DFT results

Calculations on Fe4 O6 Y1 (space group R-3m, rhombohedral) with r²SCAN+U yield a density of 4.23 g/cm³ and an energy above competing phases of 153 meV/atom.